SrYAuS3 (C2/m) was studied in MACE-MPA-0+D3(BJ) (machine-learned potential), where its G_Hill equals 31.37 GPa, its VRH-averaged elastic modulus E equals 80.89 GPa, its relative energy vs. the P21/m polymorph equals 13.46 meV atom⁻¹, its Poisson's ratio (Hill) equals 0.289, its vL (polycrystal) equals 4.263 km s⁻¹ and its transverse wave speed cT in a polycrystalline solid equals 2.321 km s⁻¹.

Hf2CoNi3Si4 (Cm) was studied in DFT-LDA, where its D(E) averaged from about 0.2 eV below to about 0.2 eV above EF equals 0.689 states/eV per atom.